Simulation summary

According to DD-PBE0 on HSE06 geometries, substitutional Mo on the Al site (Mo_Al) in aluminum nitride (charge 0, spin 1/2, about Cs symmetry, nucleus: N with 3 Al at 1.87 to 1.89 Å and 1 Mo at 1.98 Å, 1.98 Å from the atom with the most spin, mean of 2 alike) (remark: the ground state is unsure) has an isotropic hyperfine parameter A_iso of ¹⁴N of -1.65 MHz, a ¹⁴N dipolar HFCC A_dip (A∥ = A_iso + 2A_dip) of 2.44 MHz and a site spin magnetisation (Voronoi-cell integration) of 0.055 electrons. According to HSE06, Cd on Ga's site next to interstitial F in wurtzite GaN (space group P63mc) (charge -1, spin 1/2, about C1 symmetry, nucleus: N with 4 Ga at 1.94 to 1.96 Å, 2.78 Å from the atom with the most spin) has an isotropic hyperfine parameter A_iso of ¹⁴N of 11.3 MHz, a ¹⁴N dipolar HFCC A_dip (A∥ = A_iso + 2A_dip) of 4.58 MHz, a ¹⁴N nuclear quadrupole coupling constant of 0.20 MHz, an EFG asymmetry (V_xx − V_yy)/V_zz of 0.68, a site spin magnetisation (Voronoi-cell integration) of 0.084 electrons and a s-orbital spin population in the atom's PAW sphere of 0.005 electrons.